1. titanium orthosilicate (TiSiO4) in P2/c, (001)-oriented surface, 4.5 Å thick: PBE ionization potential 5.9 eV